Computed values

STa2, P-on-S substitution in a sheet, 1 out of 8 by DFT-HSE06 → substitution energy E_sub 0.23 eV
orthorhombic Ag3BiSe4 [Pmn2_1, No. 31], Cl-on-Se substitution (site 1 of 3), 1 out of 16 by r2SCAN+SOC (remark: doubtful: it includes the strain energy of another functional's geometry) → substitution energy E_sub -1.41 eV
layered hexagonal MgMoN2, Sn-on-Mo substitution, 1 out of 8 by BEEF-vdW (remark: doubtful: it includes the strain energy of another functional's geometry) → substitution energy E_sub 6.01 eV
Ca3Ag2Ge4 [C2/m], Ga substituting for Ge (3-fold site), 1 in 12 by PET-OMat-S (machine-learned potential) → substitution energy E_sub 0.05 eV
tetragonal Nb5Te4 [I4/m, No. 87], Rh-on-Nb substitution (12-fold site), 1 out of 15 by DFT-r2SCAN (remark: doubtful: the cells may differ in a second way, such as a distortion that only some of them made, so their differences needn't come from the stated change) → substitution energy E_sub -0.74 eV
orthorhombic CoLaPdSb2 [Cmme, No. 67], Ni-on-Co substitution, 1 out of 6 by DFT-r2SCAN → substitution energy E_sub -0.51 eV
orthorhombic AsIn4P3 [Pmm2, No. 25], Ge-on-As substitution, 1 out of 4 by r2SCAN+SOC → substitution energy E_sub 1.59 eV
tetragonal Ba4O10Zr3 [I4/mmm, No. 139], P-on-O substitution (site 3 of 4), 1 out of 20 by MACE-MPA-0 (machine-learned potential) → substitution energy E_sub 5.34 eV
Pd5InSe [P4/mmm], Br substituting for Se, 1 in 4 by DFT-PBEsol → substitution energy E_sub 1.64 eV
6H-CSi, Se-on-Si substitution (site 3 of 3), 1 out of 24 by DFT-HSE06 → substitution energy E_sub 6.68 eV
Ga4Al4P7As [Cm], C substituting for P (site 6 of 7), 1 in 21 by r2SCAN+SOC (remark: doubtful: it includes the strain energy of another functional's geometry) → substitution energy E_sub 2.54 eV
hexagonal InPb3Zr5 [P6_3/mcm, No. 193], Hg-on-In substitution, 1 out of 4 by PET-OMat-S (machine-learned potential) → substitution energy E_sub 0.12 eV
Ba2NH [R3m], C substituting for N, 1 in 7 by BLYP (remark: doubtful: it includes the strain energy of another functional's geometry) → substitution energy E_sub 3.48 eV
2H-CuO2Sc [P6_3/mmc, No. 194], La-on-Sc substitution, 1 out of 8 by vdW-DF-cx → substitution energy E_sub 1.91 eV
orthorhombic Ba4Bi3KO [Fmmm, No. 69], Y-on-Ba substitution, 1 out of 16 by DFT-PBEsol (remark: doubtful: a missing or small moment may come from starting with too little spin, or none) → substitution energy E_sub 0.36 eV
tetragonal AlCaGaZn2 [I-4m2, No. 119], Cd-on-Zn substitution, 1 out of 10 by DFT-HSE06 → substitution energy E_sub 0.34 eV
Nb4Cu3 [Cmmm], Hf substituting for Nb (15-fold site), 1 in 16 by r2SCAN+D3(BJ)-ATM+SOC (remark: doubtful: it includes the strain energy of another functional's geometry) → substitution energy E_sub -0.39 eV
TiCu6Al6 [C2/m], Pb substituting for Al (site 2 of 3), 1 in 12 by PET-OMat-S (machine-learned potential) → substitution energy E_sub 1.88 eV
tetragonal CoCu3Ti4 [P4mm, No. 99], Cd-on-Cu substitution (next to 2 Co, 6 Cu and 6 Ti), 1 out of 12 by DFT-r2SCAN → substitution energy E_sub 0.57 eV
orthorhombic GeMgN2 [Pna2_1, No. 33], P-on-N substitution (site 2 of 2), 1 out of 16 by optB88-vdW (remark: doubtful: it includes the strain energy of another functional's geometry) → substitution energy E_sub 2.06 eV
SrScPt2In [I-4m2], Nb substituting for Sc, 1 in 5 by DFT-PBEsol → substitution energy E_sub 1.76 eV
triclinic La2O9W2, Ba-on-W substitution (5-fold site), 1 out of 4 by BLYP (remark: doubtful: it includes the strain energy of another functional's geometry) → substitution energy E_sub 7.27 eV
tetragonal CoK5O2Se [P4/mmm, No. 123], Sb-on-Se substitution, 1 out of 4 by r2SCAN+rVV10 (remark: doubtful: it includes the strain energy of another functional's geometry) → substitution energy E_sub 2.32 eV
HgTe [P3221], Mg substituting for Hg, 1 in 12 by rVV10 (remark: doubtful: it includes the strain energy of another functional's geometry) → substitution energy E_sub -1.35 eV